DFT results

| Compound | Case | Method | Remark | Fermi level above the amorphous InGaZnO4 VBM at which charge states +1 and 0 have equal formation energy [eV] |
|---|---|---|---|---|
| N substituting for O, with F added, near the a-SiO2/a-InGaZnO4 interface | 3.0 Å into the a-InGaZnO4 from interface 1 | HSE06 hybrid DFT | one site in one model; a metastable level; the glass itself may hold the carrier; includes a wider rearrangement of the stack; its depth differs with its charge; this method missed its lab check | 2.45 |